## MgCd3Sb8Si2Br16 (space group P3m1)
DFT-r2SCAN results
electronic permittivity by r2SCAN: 5.41

## Sc2WO6 (space group No. 13)
DFT-r2SCAN results
electronic permittivity by r2SCAN: 5.16

## CdIn2GeN4 (space group No. 121)
DFT-r2SCAN results
electronic permittivity by r2SCAN: 7.60

## tetragonal barium peroxide
DFT-r2SCAN results
electronic permittivity by r2SCAN: 3.36

## NaCa4Mg2ScS8 (space group No. 12)
DFT-r2SCAN results
electronic permittivity by r2SCAN: 4.91

## Si2As2H7 (space group No. 14)
DFT-r2SCAN results
electronic permittivity by r2SCAN: 3.45

## Zr5O4N4 (space group No. 216)
DFT-r2SCAN results
electronic permittivity by r2SCAN: 5.69

## CuMg2InSe4 (space group No. 8)
DFT-r2SCAN results
electronic permittivity by r2SCAN: 7.46

## NaBTeO5 (space group No. 15)
DFT-r2SCAN results
electronic permittivity by r2SCAN: 3.52

## Al2WO6 (space group No. 150)
DFT-r2SCAN results
electronic permittivity by r2SCAN: 4.50

## BeGaAlGeN4 (space group Pc)
DFT-r2SCAN results
electronic permittivity by r2SCAN: 4.83

## ordered Hg0.75Zn0.25S (space group No. 121)
DFT-r2SCAN results
electronic permittivity by r2SCAN: 8.89